DFT results

P diffusion along the coincidence interface between Mo (110) and the Ti-terminated (111) face of TiN, matched at 14:13 surface cells, rotated by 0.8°, TiN strained by 0.2% and -2.7% by DFT-PBEsol (remark: the same calculation in r2SCAN missed its lab check; an idealized interface) => ΔE_sub of P relative to the most stable P state there 0.00 eV, substitutional phosphorus–molybdenum vacancy pair energy relative to the most stable phosphorus state there 2.41 eV, interstitial or interstitialcy P defect energy, with the most stable P state there as zero 0.94 eV
P GB diffusion in bcc Mo (along the Σ3(111)[1-10] STGB) by DFT-PBEsol (remark: the same calculation in r2SCAN missed its lab check) => ΔE_sub of P relative to the most stable P state there 0.00 eV, interstitial or interstitialcy P defect energy, with the most stable P state there as zero 0.01 eV